Simulation summary

r2SCAN+rVV10 run on MgGeAs₂ in I4̄2d, no. 122 finished: compression modulus = 61 GPa